Calculated properties

crystal; space group; system; functional; remark; result
Al3Zr; I4/mmm; point defect V_Al, Strukturbericht D023, Wyckoff position of multiplicity 4, point symmetry -4m2; RPBE + dilute-defect thermodynamics with r2SCAN vibrations; the same calculation in r2SCAN missed its lab check on diffusion in compounds; "log10 of the equilibrium defect site fraction (per lattice site) at 400 °C, on-stoichiometry -14.2; log10 of the equilibrium defect concentration per lattice site at 400 °C with 0.2 at.% excess Al -16.6; log10 of the equilibrium defect concentration per lattice site at 400 °C with 0.2 at.% excess Zr -12.3"
ScAl; Pm-3m; Sc vacancy; RPBE + dilute-defect thermodynamics with r2SCAN vibrations; the same calculation in r2SCAN missed its lab check on diffusion in compounds; "log10 of the equilibrium defect site fraction (per lattice site) at 400 °C, on-stoichiometry -5.2; log10 of the equilibrium defect concentration per lattice site at 400 °C with 0.2 at.% excess Al -3.7; log10 of the equilibrium defect concentration per lattice site at 400 °C with 0.2 at.% excess Sc -6.5"